Simulation summary

At the r2SCAN ΔSCF on r2SCAN+rVV10 geometries level, a surface Ti atom (bonded to 5 N, and to F of the adsorbate; 0.1 Å above the adsorbate-free surface's top heavy atom; one of 3 alike) beside reacted NF3 (split into N (on N and Ti) and 3 × F (on Ti)) on bare TiN(100) (coverage 0.86 per nm²) (remark: its lab check passed, but had no case like this; other products may be lower) shows a Ti 2p3/2 core-level shift with respect to the substrate line of 0.97 eV, a Ti 2p3/2 core-level shift excluding final-state screening, relative to the same line of the substrate of 0.83 eV and a final-state term of ΔEB(Ti 2p3/2) relative to the substrate peak of 0.14 eV. According to RPBE ΔSCF on r2SCAN+rVV10 geometries, a surface Ti atom (bonded to H and 7 Si, and to C of the adsorbate; level with the adsorbate-free surface's top heavy atom) beside intact adsorbed SiMe3(NHSiMe3) on clean C54 TiSi₂(001) surface (coverage = 0.64/nm2) (remark: its lab check passed, but had no case like this; the thin slab distorts; the surface is metastable, as it has a lower form; a bond of the surface opens) has a Ti 2p3/2 core-level shift with respect to the substrate line of 0.52 eV.